When electron carriers in Zn₂Sn₂AsP₃ (C2) is calculated with HSE06 with spin–orbit coupling, the Seebeck coefficient at 900 K and a carrier concentration of 1e+18 cm⁻³ is -465 uV/K, the Seebeck coefficient at 900 K and a carrier concentration of 1e+19 cm⁻³ is -300 uV/K and the Seebeck coefficient at 900 K and a carrier concentration of 1e+20 cm⁻³ is -214 uV/K.